Simulation summary

CO/Ag(111), clean surface, molecularly adsorbed at 0.87 per nm² / r2SCAN+rVV10 / shortest bond from adsorbate C to surface Ag 2.13 Å / largest adsorption-induced change in C-O bond length 0.006 Å